DFT results

monoclinic FeB2O3F2 in No. 8 by PBEsol+U+V => d-state share of the valence band edge calculated with PBEsol+U+V 47 %, mean U_LR 7.06 eV, mean extended Hubbard parameter V for metal–ligand pairs (linear response) 1.00 eV
MnB2O4 in I-4 by PBEsol+U+V => d-state share of the valence band edge calculated with PBEsol+U+V 27 %, mean U_LR 6.11 eV, mean extended Hubbard parameter V for metal–ligand pairs (linear response) 0.71 eV
cubic Cs2NaFeF6 in No. 225 by PBEsol+U+V => d-state share of the valence band edge calculated with PBEsol+U+V 25 %, mean U_LR 4.78 eV, mean extended Hubbard parameter V for metal–ligand pairs (linear response) 1.64 eV
monoclinic TlFe(SO4)2 in No. 12 by PBEsol+U+V => d-state share of the valence band edge calculated with PBEsol+U+V 1 %, mean U_LR 7.17 eV, mean extended Hubbard parameter V for metal–ligand pairs (linear response) 1.73 eV
Cu2CoO3 in Pmmn by PBEsol+U+V => d-state share of the valence band edge calculated with PBEsol+U+V 17 %, mean U_LR 7.28 eV, mean extended Hubbard parameter V for metal–ligand pairs (linear response) 0.71 eV
monoclinic ferrous carbonate (FeCO3) in No. 15 by PBEsol+U+V => d-state share of the valence band edge calculated with PBEsol+U+V 17 %, mean U_LR 7.46 eV, mean extended Hubbard parameter V for metal–ligand pairs (linear response) 0.94 eV
BaCoOS in Cmcm by PBEsol+U+V => d-state share of the valence band edge calculated with PBEsol+U+V 9 %, mean U_LR 7.45 eV, mean extended Hubbard parameter V for metal–ligand pairs (linear response) 1.12 eV
FeS2O7 in C2 by PBEsol+U+V => d-state share of the valence band edge calculated with PBEsol+U+V 8 %, mean U_LR 8.24 eV, mean extended Hubbard parameter V for metal–ligand pairs (linear response) 1.40 eV